First-principles data

crystal & space group & method & reflectance (450 nm) [%] & reflectance (550 nm) [%] & reflectance (633 nm) [%] & reflectance (650 nm) [%] \\
\hline
LaAg₂In & Fm3̄m & r2SCAN & 35 & 57 & 67 & 68 \\
AgAl₇ & P1̄ & r2SCAN & 85 & 84 & 82 & 82 \\
MgCoIrGa & F4̄3m & r2SCAN & 53 & 61 & 65 & 65 \\
K₂RhBr₂Cl₄ & I4/mmm & r²SCAN+rVV10 & 23 & 16 & 14 & 13 \\